compound & space group & case & theory & remark & mean distance from the Zr site to its 6 nearest neighbours [Å] \\
\hline
ZrSi₂O₆ & C2/c & - & DFT (PBE) & - & 2.128 \\
ZrTaNb₂N₄ & P2/m & at 2.5 GPa & DFT (PBE) & doubtful & 2.241 \\
W₂Zr₂SeTe₇ & Pm & - & rev-vdW-DF2 & - & 2.853 \\
Zr₂GeSiO₈ & C2/m & - & DFT-LDA & - & 2.062 \\
Zr₃GeO₈ & Cm & - & DFT (PBEsol) & - & 2.086 \\
ZrSnS4 & C2/m & - & rev-vdW-DF2 & - & 2.582 \\